Task: estimate the r2SCAN result for Sn substituting for Mg in MgZrCo4 [F-43m] (1 in 4).
Answer: substitutional energy -0.11 eV

Task: estimate the r2SCAN result for a $\mathrm{Cu_{Cd}}$ center (site 2 of 3) in ordered Mg$_{0.125}$Cd$_{0.875}$O [P3m1, #156] (1 out of 21) (remark: doubtful: the moment doesn't fit the electron count, so bands are partly filled on this k-mesh).
Answer: net spin magnetisation per cell 1.239 μ_B and max. atomic spin moment m$_{s}$ 0.741 μ_B

Q: What does LDA give for a (11$\bar{2}$0)-oriented surface of Y$_{2}$NiZnO$_{6}$ [R$\bar{3}$, #148] (t$_{film}$ = 10.9 Å)?
A: The electron affinity χ is 5.99 eV.

Task: estimate the r2SCAN result for a neutral Ni-on-Cu antisite (next to 4 Al, 6 Cu and 2 Ni) in NiCu5Al2 [P4/mmm] (32-atom cell).
Answer: electronic DOS in a window of about ±0.4 eV centered on the Fermi energy 0.381 states/eV per atom

Q: What does vdW-DF2 give for SrGaN [P4/nmm, #129] (remark: doubtful: it includes the strain energy of another functional's geometry)?
A: The heat of formation is -0.70 eV per atom.

Q: What does PET-OMat-S (machine-learned potential) give for a $\mathrm{C_{i}}^{0}$ center in Zr$_{4}$AlC$_{3}$ [P6$_{3}$/mmc, #194] (48-atom supercell, referenced to the pure elements)?
A: The formation enthalpy is 0.33 eV.

Task: estimate the r2SCAN result for Sc$_{5}$Co$_{4}$Pd [P4/mmm, #123].
Answer: heat of formation -0.39 eV per atom

Q: What does PBEsol give for Ti substituting for Si in Mg2SiO4 [Cmc21] (1 in 10)?
A: The substitutional energy is -0.88 eV.